Crystal  System  Method  Remark  BE(Ru 3d5/2) relative to the Fermi edge with single-line experimental calibration [eV]  Ru 3d5/2 chemical shift referenced to the substrate's own Ru 3d5/2 line [eV]  Initial-state component of the Ru 3d5/2 binding energy shift with respect to the substrate line [eV]  Final-state contribution to the Ru 3d5/2 core-level shift relative to the substrate peak [eV]
Ru(0001), with a quarter layer of O in hcp hollows (2×2)  surface Ru atom (bonded to 9 Ru, and to N of the adsorbate; 1.1 Å below the adsorbate-free surface's top heavy atom) beside intact adsorbed HNEtMe, coverage 0.99 per nm²  r²SCAN ΔSCF on r²SCAN+rVV10 geometries  its lab check passed, but had no case like this  279.67  -0.33  -0.31  -0.02